Formula & Symmetry & System & Method & Remark & Result \\
\hline
CdCa$_{2}$H$_{6}$ & Fm-3m & - & PBEsol & - & formation energy from the elements -0.2 eV atom⁻¹ \\
Be$_{4}$Pb$_{2}$S$_{3}$Se$_{3}$ & P3m1 & - & PBEsol+D3(BJ) & doubtful: it includes the strain energy of another functional's geometry & formation energy from the elements -0.6 eV atom⁻¹ \\
Zn$_{3}$Al & R-3m & - & r2SCAN & - & lattice parameter a 5.583 Å; length of lattice vector c 6.611 Å; density ρ 6.229 g/cm^3; ⟨d$_{NN}$⟩ 2.730 Å; d$_{min}$(Zn–first shell) 2.730 Å; maximum first-shell bond length around zinc 2.791 Å \\
C$_{5}$N$_{4}$ & R3c & at a pressure of 1.5 GPa & HSE06+D3 & - & lowest zone-centre optic mode frequency (negative when imaginary) 67.42 cm⁻¹ \\